Within RPBE on r²SCAN geometries, solute Ir atoms in CTa2 [#164] (chemical-potential range limited by precipitation of the pure elements or by vacancies forming spontaneously, without other compounds as competing phases) (remark: not checked against measurements) is found to have an equilibrium activation energy for diffusion by the interstitial mechanism, relative to its most stable site (Ta-rich limit) of 6.73 eV and an equilibrium activation energy for diffusion by the interstitial mechanism, relative to its most stable site (C-rich limit) of 7.72 eV.
Within PBEsol on r²SCAN geometries, solute Al atoms in Mo3Si [#223] (chemical-potential range limited by precipitation of the pure elements or by vacancies forming spontaneously, without other compounds as competing phases) (remark: not checked against measurements; this route is in doubt) is found to have an equilibrium activation energy for diffusion by the interstitial mechanism, relative to its most stable site (Mo-rich limit) of 8.46 eV and an equilibrium activation energy for diffusion by the interstitial mechanism, relative to its most stable site (Si-rich limit) of 6.98 eV.
Dissolved Be in WSi2 [I4/mmm] (rich limits set by the pure elements or spontaneous vacancies, ignoring other compounds) was studied in RPBE on r²SCAN geometries (remark: not checked against measurements; may not be converged with the cell's size; this route is in doubt), where its equilibrium activation energy for diffusion by the interstitial mechanism, relative to its most stable site (W-rich limit) equals 5.35 eV and its equilibrium activation energy for diffusion by the interstitial mechanism, relative to its most stable site (Si-rich limit) equals 4.90 eV.
Dissolved Au in TiSi [Pnma] (rich limits set by the pure elements or spontaneous vacancies, ignoring other compounds) was studied in optB86b-vdW on r²SCAN geometries (remark: not checked against measurements), where its equilibrium activation energy for diffusion by the interstitial mechanism, relative to its most stable site (Ti-rich limit) equals 6.22 eV and its equilibrium activation energy for diffusion by the interstitial mechanism, relative to its most stable site (Si-rich limit) equals 4.67 eV.